We ran vdW-DF3-opt2 on Ga6N2P2SbAs (P1) and found that its density of states within about 0.4 eV of the Fermi energy is 0.066 states/eV per atom.

When BeHgS2 (Pmn21) is calculated with PBEsol on HSE06 bands + spin-orbit coupling, the electron mobility (directional average, 300 K) is 183.5 cm2/V·s.

We ran rev-vdW-DF2 on Sc2As (P-62m) and found that its volume is 20 Å³ per atom.

When Y3CuSnS7 (P63) (+3% biaxial strain in the (0001) plane) is calculated with HSE12s, the calculated band-gap energy is 3.0 eV.

When wurtzite AlSb (-0.75% biaxial strain in the (0001) plane) is calculated with DFT (r2SCAN), the εzz (z normal to the (0001) plane) is 0.325 %.

We ran PET-OMat-S (machine-learned potential) on wurtzite AlAs (-3.6% uniaxial strain along [0001], other dimensions held) and found that its elastic strain energy is 13.91 meV atom⁻¹ and its σ_uniaxial (tensile > 0) is -5.375 GPa.

When HfNb5N6 (P-6m2) is calculated with MACE-MPA-0 (machine-learned potential), the C44 is 181.4 GPa, the polycrystalline Poisson's ratio ν (Hill average) is 0.276, the longitudinal sound velocity vl (polycrystalline) is 7.977 km s⁻¹, the transverse elastic wave velocity in the polycrystal is 4.438 km s⁻¹ and the Debye characteristic temperature from elastic data is 662.5 K.

When SrLaAgSe3 (C2/m) is calculated with PET-OMAD-S (machine-learned potential), the G_VRH is 16.91 GPa, the Hill Young's modulus EH is 44.47 GPa, the polycrystalline Poisson's ratio ν (Hill average) is 0.315, the longitudinal sound velocity vl (polycrystalline) is 3.284 km s⁻¹, the transverse elastic wave velocity in the polycrystal is 1.708 km s⁻¹ and the Debye characteristic temperature from elastic data is 189.0 K.

When SrPdMnGe2 (F222) is calculated with PBEsol+SOC, the density of states within about 0.4 eV of the Fermi energy is 0.556 states/eV per atom, the max. atomic spin moment ms is 3.138 μ_B and the maximum absolute local orbital moment is 0.007 μ_B.

We ran r2SCAN-L on D022 NbPd3 (I4/mmm) (-1% biaxial strain in the (110) plane) and found that its density of states within about 0.2 eV of the Fermi energy is 0.502 states/eV per atom, its avg. Fermi velocity vF is 4.411 10⁵ m/s, its elastic strain energy is 3.587 meV atom⁻¹ and its avg. in-plane stress (+ = tension) is -3.679 GPa.

When CsMgSb (P4/nmm) is calculated with HSE12, the calculated Eg (direct) is 1.605 eV.

When MgGeN2 (P3m1) (-2% uniaxial strain along [0001]) is calculated with PET-MAD-S 1.6 (machine-learned potential), the elastic strain energy is 4.532 meV atom⁻¹ and the σ_uniaxial (tensile > 0) is -5.936 GPa.